Simulation summary

- Ti2Pt2InSb (space group I-42d): LDA (remark: doubtful) electron band mass 0.65 m_0
- ordered Mg0.25Cd0.25Hg0.25Zn0.25Se (space group No. 6): PBEsol electron band mass 0.07 m_0
- LiCd2AlO4 (space group No. 121): TASK electron band mass 0.37 m_0
- Sc3AlO6 (space group No. 148): PBEsol electron band mass 3.02 m_0
- ordered Cs0.5Rb0.5PbI3 (space group No. 31): r²SCAN electron band mass 0.55 m_0
- CdB2GeO6 (space group R-3): r2SCAN+rVV10 electron band mass 0.48 m_0
- MgCd2Zn2O5 (space group R3m): r²SCAN electron band mass 0.17 m_0
- KBaBi (space group F-43m): PBEsol electron band mass 0.18 m_0
- ZrSn2S2Se4 (space group No. 156): LDA electron band mass 0.47 m_0
- LaTaN2Se (space group P4mm): r²SCAN electron band mass 0.45 m_0
- Mg4BiPN6 (space group No. 8): PBEsol electron band mass 0.32 m_0
- RbAlO2 (space group I-42d): r²SCAN electron band mass 0.39 m_0
- Na3As (space group No. 221): r²SCAN electron band mass 0.21 m_0
- Al2InBNP3 (space group No. 8): HSE06 electron band mass 0.16 m_0
- HfSiS4 (space group No. 141): BEEF-vdW electron band mass 0.35 m_0
- ordered Sn0.5Si0.5O2 (space group No. 20): r²SCAN electron band mass 0.54 m_0
- Ga2AlBN4 (space group No. 111): LDA electron band mass 0.33 m_0
- Cs2SeF4Cl2 (space group No. 87): PBEsol (remark: doubtful) electron band mass 2.01 m_0
- Zn2HfO4 (space group No. 12): r²SCAN electron band mass 0.36 m_0
- LuBiO2I2 (space group No. 99): HSE06+D3(BJ) electron band mass 0.25 m_0
- ordered In0.25Ga0.25Al0.5Sb0.75As0.25 (space group No. 8): optB88-vdW electron band mass 0.04 m_0
- BeCdSi2As4 (space group No. 82): r²SCAN electron band mass 0.26 m_0
- LiFeCl4 (space group I-4): HISS (remark: doubtful: it relaxed to a cell whose proportions differ from the given one's by over 8%) electron band mass 7.62 m_0
- TaGaSeCl4 (space group No. 5): optB88-vdW (remark: doubtful) electron band mass 1.82 m_0